interstitial H near the interface of amorphous Al2O3 on ZnO(11-20), 5.5 Å into ZnO from interface 1, bonded to 1 O in charge state +1 and to 3 Zn in charge state -1; HSE06 (remark: one site in one model; one charge is only metastable; this method missed its lab check); thermodynamic charge-state transition energy (+1/0) from the valence band top of ZnO 4.26 eV; trap depth below the ZnO conduction band edge, +1/0 transition -1.74 eV; thermodynamic transition level ε(+1/0) relative to the valence band maximum of amorphous Al2O3 4.03 eV; trap depth below the conduction band of amorphous Al2O3, +1/0 transition 1.41 eV; thermodynamic charge-state transition energy (+1/-1) from the valence band top of ZnO 3.16 eV; trap depth below the ZnO conduction band edge, +1/-1 transition -0.64 eV